{"formula": "Cd₇MgTe₈", "sg": "Cm", "case": "sulfur substituting for tellurium (S_Te) (site 3 of 8), sublattice concentration 1/24", "xc": "DFT-PBEsol", "substitution energy E_sub [eV]": -0.32}